Simulation summary

According to PBEsol, tetragonal YCr2Si2 (I4/mmm) (+2% (001) biaxial strain, out-of-plane dimension fixed) has a density of electronic states g(E) within roughly 0.2 eV on either side of the Fermi level of 0.482 states/eV per atom, a max. atomic spin moment ms of 2.049 μB, a total energy per atom referenced to zero strain of 10.27 meV per atom and an avg. in-plane stress (+ = tension) of 5.061 GPa.
According to PBEsol, trigonal Li3AcAs2 (P-3m1) has a hole effective mass (harmonic mean over directions) of 0.348 m0, a G_Hill of 38.77 GPa, an aggregate Young's modulus Y (VRH) of 92.84 GPa, an elastic constant C11 of 108.6 GPa and an elastic constant C12 of 18.09 GPa.
At the PBEsol level, tetragonal SnIn2Se2Te2 (I-4m2) shows a formation energy of -0.25 eV atom⁻¹.
At the r2SCAN level, orthorhombic CdPb2ZnO4 (Imm2) (under 5 GPa pressure) shows a hole effective mass (harmonic mean over directions) of 0.909 m0.
According to rev-vdW-DF2, monoclinic CdN3 (P21/c) has a computed band-gap energy of 1.28 eV.
At the EAM (force field) level, orthorhombic Fe3Co3Ni (Fmm2) (remark: without LO-TO splitting) shows a maximum zone-center phonon frequency (no LO-TO splitting) of 314 cm-1.
At the rVV10 level, monoclinic NaLiPb2S3 (Cm) shows an average electron effective mass of 0.38 m0.
According to r2SCAN, rhombohedral Sn2Ge5Te7 (R-3m) (+2% uniaxial deformation along [0001]) has a V/N of 28.4 Å^3/atom.